Calculated properties

crystal & symmetry & lab value & functional & result \\
\hline
tetragonal Co$_2$LaGeP & I4mm & - & r²SCAN & bulk modulus 112 GPa \\
rhombohedral BiCsSeS & R3m & - & r²SCAN+rVV10 & volume 31.8 Å³/atom \\
BaSr3S4 & P4/mmm & - & HSE06 & calculated band gap 3.27 eV \\
tetragonal TiZrHf$_2$N & P4/mmm & - & r²SCAN & mean Bader basin volume (Hf) 20.4 Å³; mean Bader basin volume (Zr) 18.4 Å³; mean Bader basin volume (Ti) 17.8 Å³; mean Bader basin volume (N) 12.1 Å³ \\
orthorhombic AlZn$_2$Au$_3$ & Cmmm & - & r²SCAN & width of hyperbolic range 0.00 eV; mean interband ε2 from 800 to 2500 nm 22 \\
tetragonal AgRuSrP & P4/nmm & - & r²SCAN & colour CIELAB (L*) 72; colour CIELAB (a*) 6; colour CIELAB (b*) 6; colour CIELAB (C*) 9 \\
tetragonal Ga$_4$Pt$_3$RhSr$_2$ & P$\bar{4}$m2 & - & r²SCAN & plasma frequency 4.04 eV; rms Fermi velocity 5.68 ×10⁵ m/s; resistivity times mean free path 18.2 ×10⁻¹⁶ Ω m²; lowest plasma frequency 3.29 eV; highest plasma frequency 4.36 eV; resistivity times mean free path along best axis 15.1 ×10⁻¹⁶ Ω m² \\
lautarite (calcium iodate) & - & density = 4.59 g/cm³ (lautarite), formation enthalpy = -1.161 eV/atom (monoclinic) & r²SCAN & energy above hull 0.0 meV/atom; cohesive energy 3.52 eV/atom; density 4.56 g/cm³; formation energy with spin-orbit coupling -1.104 eV/atom \\